DFT results

r2SCAN+rVV10 run on antipolar orthorhombic Pbca HfO₂, epitaxially strained to the (011) plane of the polar phase at +3% biaxial strain, in its own lowest-energy orientation finished: mean Bader charge of Hf = 2.73 e, mean Bader charge of O = -1.37 e